Calculated properties

Task: estimate the hybrid DFT (HSE06) result for CuIr2Nb (P4/mmm).
Answer: DOS within ~0.2 eV of EF 0.167 states/eV per atom and average Fermi velocity 7.024 10⁵ m/s